First-principles data

Formula, Symmetry, Case, Functional, Result
Ge5Si3Sn4, Cm, -, r²SCAN, a-axis lattice constant 21.71 Å; b 4.161 Å; c lattice constant 6.872 Å; β angle of the conventional unit cell 90.09 °
K2O6SnTa, Fm-3m, "neutral native oxygen interstitial, 30-atom cell, chemical potentials of the pure elements", r²SCAN, E_form 1.83 eV